Computed values

Task: estimate the r2SCAN+U result for VHf2O6 (No. 136).
Answer: V/N 11.6 Å³ per atom

Q: What does r²SCAN give for CrNiC (P21/m)?
A: The V/N is 9.3 Å³ per atom.

Task: estimate the r²SCAN result for CdRu3W3 (No. 57).
Answer: V/N 15.6 Å³ per atom

Task: estimate the r²SCAN result for Mn4BeAlB4 (Pmmm).
Answer: V/N 9.0 Å³ per atom

Task: estimate the r2SCAN+rVV10 result for BiGeRuO6 (No. 149).
Answer: V/N 12.2 Å³ per atom

Task: estimate the r²SCAN result for RuNiBa2Te6 (No. 5).
Answer: V/N 31.7 Å³ per atom

Q: What does r²SCAN give for WTi (No. 221)?
A: The V/N is 15.8 Å³ per atom.

Task: estimate the r²SCAN result for HoBaLi3O4 (No. 62).
Answer: V/N 12.7 Å³ per atom